Calculated properties

DFT-r2SCAN predicts that Pd2Lu7Te2 (Imm2, no. 44) has a formation enthalpy of -0.88 eV/atom.